First-principles data

Calculations on a neutral Sc vacancy (6-fold site) in Sc2RhGeSi in C2/m (30-atom cell, from the pure elements) with HSE06 hybrid DFT (remark: doubtful: it includes the strain energy of another functional's geometry) yield a defect formation enthalpy ΔHf of 3.30 eV.
Calculations on a neutral F vacancy (site 3 of 3) in ScInCrF6 in C2 (27-atom cell, from the pure elements) with r2SCAN+rVV10 (remark: doubtful: it includes the strain energy of another functional's geometry) yield a defect formation enthalpy ΔHf of 5.93 eV.
With HSE06 hybrid DFT, we obtain for a Pt_Rh^× center in tetragonal RhPt in I4_1/amd, No. 141 (supercell of 32 atoms, under platinum-rich conditions) (remark: doubtful: it includes the strain energy of another functional's geometry) a defect formation enthalpy ΔHf of 0.01 eV.
Calculations on a neutral B vacancy (site 4 of 6) in Na3B20 in Cmmm (46-atom cell, B-rich) with r2SCAN+D3(BJ)-ATM yield a defect formation enthalpy ΔHf of 3.55 eV.